First-principles data

compound & symmetry & case & method & remark & net magnetic moment μ [μB per atom] \\
\hline
CoPdAu2In & P3m1 & uniaxial strain ∥ [0001]: -2% & HISS & - & 0.00 \\
Ni7Ge & Pmm2 & - & DFT-PBEsol & - & 0.28 \\
FeRhNi4 & Amm2 & +2% (001) biaxial strain & DFT-r2SCAN & - & 1.12 \\
TiCuAgF8 & P3m1 & at 4 gigapascals & DFT-PBEsol & doubtful & 0.03 \\
NdS3 & Cmcm & - & rev-vdW-DF2 & - & 0.72 \\
Nb2Ir5Mn & Amm2 & - & DFT-PBEsol & - & 0.25 \\
Rb2CuCrCl6 & P-3m1 & spins up-up-down & ωB97X & - & 0.10 \\
CsMnCl3 & Pm-3m & +1.5% biaxial strain in the (001) plane & HLE17 & - & 0.00 \\
MoCrSb4 & Cm & -1.2% (001) biaxial strain & DFT-r2SCAN & - & 0.00 \\
ErIrSi3 & I4mm & +1.6% uniaxial strain along [001] & DFT-PBEsol & - & 0.50 \\
WPt2Co & Cmcm & at 4 gigapascals & DFT (LDA) & - & 0.06 \\
CuMn2NbO6 & R3 & - & DFT-r2SCAN & - & 0.20 \\
FeRuPt4Ni4 & P4mm & -0.75% (110) biaxial strain & DFT-HSE06 & - & 0.95 \\
Sr2CrTaO6 & I4/m & - & LAK & not the ground state & 0.30 \\
double perovskite LiLa2RuO6 & - & +2.4% (001) biaxial strain & DFT-r2SCAN & - & 0.30 \\
Li2YbGdF8 & I-4 & - & DFT-HSE06 & 4f moments left out & 0.58 \\